When LaZn₂Sb (space group P4/mmm) is calculated with DFT (PBEsol), the B0 is 61 GPa. We ran PET-OMAD-S (machine-learned potential) on In5AlN5As (space group P3m1) and found that its B0 is 113 GPa. We ran DFT (PBEsol) on Mg4S2SeTe (space group Pm) and found that its B0 is 48 GPa. We ran DFT (PBEsol) on LiTiRhPb (space group F4̄3m) and found that its B0 is 129 GPa.